DFT results

Within r2SCAN, an In atom (bonded to 5 O; 3.31 Å from the defect) at interstitial H (charge -1; as H on metal; nearest metals Zn at 1.6 Å, In at 2.1 Å, Ga at 2.7 Å, In at 2.8 Å and In at 3.3 Å) in non-crystalline In–Ga–Zn oxide with [In]:[Ga]:[Zn] = 2:2:1 (remark: such values missed their lab check, which had only other elements; a learned potential made the glass; usually not the lowest form at this charge; includes a lasting rearrangement of the glass) is found to have a C_Q(¹¹⁵In) of -193 MHz and a quadrupole asymmetry parameter η of 0.63. Within rev-vdW-DF2, loss of one H atom from adsorbed NH3 to the surface, forming NH2* and H*, on Si-terminated NbSi2(10-12) (remark: this method missed its lab check) is found to have an energy barrier for the surface reaction from the adsorbed initial state of 1.00 eV and an energy of the activated complex relative to the reactant in the gas phase of 0.10 eV. A Pd dopant on a Si site in zinc-blende Si0.5Ge0.5 (chemically ordered alloy, most stable configuration at every charge state) was studied in HSE06 (remark: the same atoms are lower as another defect; the spin is unsure; not checked against measurements), where its lowest principal value of the force dipole tensor at defect charge q = 0 (positive when it dilates the crystal) equals -4.4 eV, its second-largest principal component of the elastic dipole tensor for charge state 0 (positive if the defect expands the lattice) equals -4.4 eV and its maximum eigenvalue of the elastic dipole tensor Pij for q = 0 (positive = expansive) equals 9.4 eV. Within r2SCAN-D4//ωB97X-D3(BJ), gaseous Ir(Me-amd)(CO) (name: carbonyl(N,N'-dimethylacetamidinato)iridium) (remark: not checked against measurements) is found to have an IE_v of 6.84 eV, an adiabatic ionization energy (AIE) of 6.67 eV, a vertical electron affinity of 0.81 eV, an adiabatic electron affinity including structural rearrangement of the anion of 1.32 eV and an anion VDE (rearranged anion structure) of 2.50 eV. Within r2SCAN+rVV10 + SOC, free-standing 2H-WSe2 monolayer with Ir at the W site (remark: such values missed their lab check) is found to have an ε(0/-) − Ev of 0.97 eV, an Ec − ε(0/-) of 0.44 eV, an absolute (0/-1) transition level (vacuum level = 0) of -4.12 eV, an ε(-/2-) − Ev of 1.94 eV, an Ec − ε(-/2-) of -0.53 eV and an absolute (-1/-2) transition level (vacuum level = 0) of -3.15 eV. Within r2SCAN, a Pt dopant on a Co site in CoSi [P2_13] (remark: not checked against measurements) is found to have a formation energy above that of the most favorable Pt site, at the Co-rich extreme where the formation energy of a native defect falls to zero of 0.10 eV, a formation energy above that of the most favorable Pt site, at the Si-rich extreme where the formation energy of a native defect falls to zero of 0.00 eV and a relative formation energy of Pt (most stable site = 0) at chemical potentials midway between the two limits of 0.00 eV. One impact of a neutral 5 eV Cl atom on Si(100)-(2×1):Cl with one Cl per dimer Si atom (incident along the normal, aimed at a point 0.1 Å from the highest Si atom, on a line that passes 0.75 Å from Cl 1.9 Å above the top and 0.10 Å from Si at the top, slab at 0 K, at the moment of the greatest force on the projectile) was studied in r2SCAN+rVV10 on r2SCAN geometries (remark: not checked against measurements; one trajectory, not a mean), where its potential energy relative to the slab at rest and the projectile at infinity equals 2.18 eV. gaseous ZrCl2(OtBu)⁻ (singlet, anion of: (tert-butoxo)dichlorozirconium) was studied in r2SCAN-D4//ωB97X-D3(BJ), where its electronic energy of the triplet state with respect to the singlet state equals 0.06 eV. Within PBEsol (partly with r2SCAN force constants) + T-matrix and Boltzmann transport, a Be dopant on a Si site in 4H-SiC (polytype 4H, site Si_h, q = -2, N_def = 1E20 cm^-3, carrier scattering excluded, direction-averaged) (remark: the same calculation in r2SCAN missed its lab check on dopants that give free carriers; the defect's scattering is probably a little low; the change in the bonds probably reaches beyond the atoms calculated) is found to have a thermal conductivity (lattice part, 200 K) of 639 W m⁻¹ K⁻¹, a thermal conductivity (lattice part, 400 K) of 222 W m⁻¹ K⁻¹ and a thermal conductivity (lattice part, 600 K) of 136 W m⁻¹ K⁻¹. Within HSE06, an O vacancy with added S near the interface of amorphous HfO2 on amorphous InGa3Zn2O8 (0.7 Å into the amorphous InGa3Zn2O8 from interface 1) (remark: one site in one model; this method missed its lab check) is found to have a Fermi-contact term A_iso for S-33, atom of highest spin density, q = +1 of 17.1 MHz. gaseous SnCpMe3⁻ (doublet, rearranged, anion of: (cyclopentadienyl)trimethyltin) was studied in ωB97X-D3(BJ), where its zero-point energy EZP equals 5.112 eV. An interstitial Si atom in Ti [P6_3/mmc] was studied in RPBE on r2SCAN geometries (remark: not checked against measurements), where its solution energy of Si relative to bulk Si equals 0.86 eV.